Calculated properties

| Formula | Symmetry | System | Functional | Remark | Result |
|---|---|---|---|---|---|
| intermetallic CaY₃Bi₄(010) | P2/c, No. 13 | 8.8 Å film | DFT (PBEsol) | - | density of states within about 0.2 eV of the Fermi energy 0.422 states/eV per atom |
| intermetallic TiPd₂Zn₃ | P4mm, No. 99 | - | DFT-LDA | - | density of states within about 0.2 eV of the Fermi energy 0.733 states/eV per atom; largest on-site spin moment 0.001 μ_B |
| UNiSb2 | P4/nmm | (101) surface, 7.7 Å film | PBEsol+SOC | - | density of states within about 0.2 eV of the Fermi energy 1.960 states/eV per atom; largest on-site spin moment 1.661 μ_B; largest single-atom μ_orb (magnitude) 2.363 μ_B |
| ordered Zr₀.₅Ti₀.₅Se₂ | C2/m, No. 12 | two-dimensional crystal, 2 layers | rVV10 | - | density of states within about 0.2 eV of the Fermi energy 0.185 states/eV per atom |
| Sr3Cu2Ge3 | Cmcm | (010) surface, 11.4 Å film | r2SCAN+rVV10 | - | density of states within about 0.2 eV of the Fermi energy 0.690 states/eV per atom |
| intermetallic ScAu₂Zn₂Ga(112̄0) | P3̄m1, No. 164 | 6.7 Å film | DFT (PBEsol) | - | density of states within about 0.2 eV of the Fermi energy 0.468 states/eV per atom |
| intermetallic PdCu₄Zn₅(110) | P4/mmm, No. 123 | 4.2 Å film | DFT (PBEsol) | doubtful | density of states within about 0.2 eV of the Fermi energy 0.379 states/eV per atom |
| IrRhZn₄Si₂ (iridium rhodium zinc silicide) | P6̄m2, No. 187 | (112̄0) surface, 8.1 Å film | HSE06 hybrid DFT | - | density of states within about 0.2 eV of the Fermi energy 0.199 states/eV per atom |
| intermetallic Mg₃YSc₃ | - | (0001) surface slab, about 13 Å thick (on the ordered crystal's own axes) | mBEEF | - | density of states within about 0.2 eV of the Fermi energy 1.471 states/eV per atom |
| intermetallic AuAg₆Zn₂(110) | C2/m, No. 12 | 11.4 Å film | r2SCAN meta-GGA | - | density of states within about 0.2 eV of the Fermi energy 0.230 states/eV per atom |
| DyNi₂P₂ (dysprosium nickel phosphide) | I4/mmm, No. 139 | (100) surface, 3.8 Å film | DFT (PBEsol) | doubtful | density of states within about 0.2 eV of the Fermi energy 1.829 states/eV per atom |
| intermetallic Mg₃Pt₇(100) | C2/m, No. 12 | 6.9 Å film | r2SCAN+D3(BJ) | - | density of states within about 0.2 eV of the Fermi energy 0.733 states/eV per atom |